Computed values

Calculations on Zr substituting for V in VIr3 (Pm-3m) (12.5% Zr) with r²SCAN yield a unit-cell edge length a of 3.829 angstrom, a mean dopant-site bond length (CN = 12) of 2.770 angstrom and a relative change in mean atomic volume of 1.531 %.
Calculations on Cs1 Mo3 Te3 (P6₃/m, #176) with r²SCAN yield a unit-cell edge length a of 10.34 angstrom, a cell length c of 4.608 angstrom, a volumetric mass density of 6.259 g/cm³, a ⟨dNN⟩ of 2.903 angstrom and a shortest interatomic distance d_min of 2.638 angstrom. In experiments on Cs1 Mo3 Te3 (P63/m), a = 10.086, c = 4.601 Å (Tl2Mo6Se6 type, single crystal, X-ray diffraction).
Calculations on Sb at the Bi position (SbBi) in Ba1 Bi3 (Pm3̄m, #221) (substituted fraction x = 1/24) with r²SCAN yield a unit-cell edge length a of 5.134 angstrom, a mean dopant-site bond length (CN = 12) of 3.621 angstrom and a relative change in mean atomic volume of -0.378 %.
Calculations on Pd at the Pt position (Pd_{Pt}) in Pt1 V7 (Im3̄m, #229) (substituted fraction x = 1/4) with r²SCAN yield a unit-cell edge length a of 5.976 angstrom, a mean dopant-site bond length (CN = 8) of 2.592 angstrom and a relative change in mean atomic volume of 0.023 %.
Calculations on In at the Al position (InAl) (next to 3 Ga, 2 Ge and 5 W) in Al3 Ga1 Ge2 W3 (C2, #5) (substituted fraction x = 1/9) with r²SCAN yield a unit-cell edge length a of 4.858 angstrom, a cell parameter along the b axis of 8.416 angstrom, a cell length c of 6.708 angstrom, a mean dopant-site bond length (CN = 10) of 2.803 angstrom and a relative change in mean atomic volume of 1.811 %.
With r²SCAN, we obtain for I substituting for S (site 3 of 3) in TiSn3S7Se (R3m) (1 in 14) a unit-cell edge length a of 7.560 angstrom, a cell length c of 17.59 angstrom, a mean dopant-site bond length (CN = 3) of 2.998 angstrom and a relative change in mean atomic volume of 3.589 %.
Calculations on Cu1 Gd3 S7 Sn1 (P6₃, #173) with GGA-PBEsol yield a unit-cell edge length a of 9.781 angstrom and a cell length c of 6.003 angstrom. Experiment gives it a = 9.8 Å (hexagonal).
Calculations on Co3Al4 (C2/m) with r²SCAN yield a unit-cell edge length a of 6.924 angstrom, a cell parameter along the b axis of 3.998 angstrom, a cell length c of 6.799 angstrom, a volumetric mass density of 5.341 g/cm³, a ⟨dNN⟩ of 2.407 angstrom and an average bond length from Co to its 11 closest atoms of 2.533 angstrom.